Calculated properties

Calculations on a Ga atom (bonded to 4 O; 2.76 Å from the defect) at an O vacancy (charge +2; the missing O was bonded to 1 Ga and 3 Zn; nearest metals Zn at 2.3 Å, Zn at 2.5 Å, Zn at 2.6 Å, Ga at 2.8 Å and Zn at 3.2 Å) in amorphous 1:3:6 indium-gallium-zinc oxide with r2SCAN (remark: such values missed their lab check; a learned potential made the glass; includes a lasting rearrangement of the glass) yield a ⁷¹Ga quadrupole coupling C_Q (eQV_zz/h) of -19.6 MHz and a quadrupolar asymmetry of 0.77. Calculations on the reaction O-Zr(C5H5)(NMe2)2* + NH3 → O-Zr(NH2)(NMe2)2* + CpH (co-reactant's ligand exchange; following O-H* + ZrCp(NMe2)3 → O-Zr(C5H5)(NMe2)2* + HNMe2; the grafted Zr is bonded to one O of the surface) on α-cristobalite SiO2(101) with 4.9 single silanols per nm² (1.63 nm² cell) with transition-state theory on HSE06-D3(BJ)//r2SCAN+rVV10 with a ωB97M-V cluster correction (remark: r2SCAN+rVV10 missed its lab check on barriers; a barrierless path may exist; a higher saddle may lie on the way) yield a log10 of the reaction rate per free site (s⁻¹) from the gas phase at 1 Torr and 100 °C of -11.7, a log10 of the reaction rate per free site (s⁻¹) from the gas phase at 1 Torr and 200 °C of -8.6, a log10 of the reaction rate per free site (s⁻¹) from the gas phase at 1 Torr and 300 °C of -6.5, a log10 of the reaction rate per free site (s⁻¹) from the gas phase at 1 Torr and 400 °C of -5.0, a log10 of the first-order rate constant in s⁻¹ for barrier crossing from the adsorbed state at 100 °C of -9.4 and a log10 of the first-order rate constant in s⁻¹ for barrier crossing from the adsorbed state at 200 °C of -4.7. Calculations on the F–Zn complex ($\mathrm{F_{N}}$–$\mathrm{Zn_{Ga}}$) in gallium nitride (charge +1, Cs symmetry, atom: the defect's F, with 3 Ga and 1 Zn as neighbours) with RPBE at r2SCAN's lattice yield a highest local vibrational mode (LVM) frequency with only this atom allowed to move of 275 cm^-1. Calculations on the band of the Zn-C stretch of CH2 bonded to C and Zn (mixed with the Ga-O stretch of O bonded to Ga, In and Zn; one mode per cell) at the reacting site after the step O-H* + ZnEt2 → O-ZnEt* + C2H6 on InGaZnO$_4$ (amorphous, surface OH: 6.9 nm⁻²) (1.2 nm² cell) with PBEsol (remark: one small patch, and a learned potential made the glass; the product may have lower forms) yield a mean bond length ⟨r⟩ of the stretching bonds of 1.922 Å. With LC-ωPBE-D3(BJ)/SMD//B3LYP-D4, we obtain for the cleavage of the Al–O bond of [Al(OH)$_3$-OSi(OH)$_3$]⁻ (a cluster model for aluminum silicate) by HF$_2$⁻ in water (3 further explicit waters, etchant at 1 mol/L, a path on which the metal first binds the new group) (remark: this method missed its lab check; continuum solvation is poor at so high a charge; includes the metal's uptake of water; the metal may hold too few waters; forms with a further bridge, which can be much lower, were left out) a free energy of TS1 (Al–F formation with H transfer) relative to the isolated reactants at 25 °C of 35.4 kJ mol⁻¹ and a Gibbs free energy of TS2 (Al–F bond formation) relative to the separated reactants at 25 °C of -8.2 kJ mol⁻¹. Calculations on an O atom (neighbours Ga at 1.85 Å (which has 4 O), Ga at 1.99 Å (5 O), In at 2.25 Å (6 O)) in amorphous indium-gallium oxide (1:5 In:Ga) (defect-free, quenched sample 4, 1 eV broadening, energy scale calibrated to ZnO's measured peak) with LAK with a full core hole on r2SCAN geometries (remark: such values missed their lab check; a learned potential made the glass) yield an oxygen K-edge photoabsorption onset (defined by σ reaching 0.25 Mb) of 531.73 eV, an O K-edge XAS centroid (528–548 eV) of 538.62 eV, a location of the 1st of 3 maxima in the O K-edge absorption cross-section of 533.2 eV, an energy of the 2nd of 3 peaks in the O K-edge XANES of 539.5 eV and an energy position of peak 3 of 3 in the O K-edge absorption spectrum of 545.6 eV. With ωB97M-V//r2SCAN+rVV10, we obtain for the reaction Al(CH3CN)* + 3 F* → Al vacancy + AlF3(CH3CN)(g) at a top Al atom (originally bonded to 3 F and 3 O) on fluorinated α-Al$_2$O$_3$(0001) with 10.2×10¹⁴ F/cm² (in a rebuilt form of the surface, 1.37 nm² cell) (remark: not checked against measurements; the surface has many rebuilt forms, and lower ones may exist) an energy required for desorption of the etch product of 5.26 eV. Calculations on O-site Se ($\mathrm{Se_{O}}$) in m-zirconia (on the O site with 3 Zr neighbours at a mean 2.09 Å, net spin 1 μB at charge +1 and 0 μB at charge 0) with HISS (remark: it has rearranged away from the named sites; one charge is never the lowest (negative U); from an extrapolated curve; such barriers missed their lab check, and real ones can be far lower) yield a classical activation energy for electron capture at charge +1, from the CC diagram of 0.87 eV. Calculations on Pt impurity in Ru$_2$Al$_3$ (space group I4/mmm) (rich limits set by the pure elements or spontaneous vacancies, ignoring other compounds) with PBEsol on r2SCAN geometries (remark: the same calculation in r2SCAN missed its lab check; this route is in doubt) yield a Q (V_Ru mechanism, equilibrium, Ru-rich, from the most stable site) of 5.62 eV, an equilibrium E$_a$ for Al-vacancy-assisted diffusion from the ground-state site, Ru-rich of 3.95 eV, an equilibrium E$_a$ for Ru-vacancy-assisted diffusion from the ground-state site, Al-rich of 3.94 eV and a Q (V_Al mechanism, equilibrium, Al-rich, from the most stable site) of 7.86 eV. Calculations on a recoiling Al atom in AlAs (space group F-43m) (bonded to 4 As, 144-atom cell at 0 K, kicked about 3° off [110], 38° from pointing at a bonded neighbour, on a line that passes 0.2 Å from the Al atom 4.0 Å ahead, one trajectory after a recoil of 11.9 eV) with r2SCAN molecular dynamics yield a distance between the recoiling atom and its original site 3.67 fs into the recoil of 0.34 Å, a distance between the recoiling atom and its original site 4.92 fs into the recoil of 0.45 Å, a distance between the recoiling atom and its original site 7.51 fs into the recoil of 0.67 Å, a distance between the recoiling atom and its original site 11.77 fs into the recoil of 1.00 Å, a distance between the recoiling atom and its original site 16.6 fs into the recoil of 1.31 Å and a distance between the recoiling atom and its original site 24.85 fs into the recoil of 1.79 Å. Calculations on Li on Al's site in Al4Sb3As (space group P-43m) (an ordered alloy) with r2SCAN+rVV10 with HSE06 band edges (remark: not converged with the cell's size; spin-orbit coupling matters here, and is left out) yield an E(0/1-) - E$_{VBM}$ of 0.17 eV and an E$_{CBM}$ - E(0/1-) of 1.25 eV. With PBEsol, we obtain for P substituting for Ni at the coincidence interface of NiAl(110) with N-terminated wurtzite AlN(000-1) (one solute atom per 0.93 nm², matched at 8:11 surface cells, rotated by 12.4°, AlN strained by 3.7% and -2.7%) (remark: not checked against measurements; an idealized interface, with no sites tried inside the AlN; the solute relaxes over 1 Å off that site) a min E$_{seg}$ vs. substitutional solute in bulk NiAl (E$_{seg}$ < 0: segregation favored) of -2.04 eV.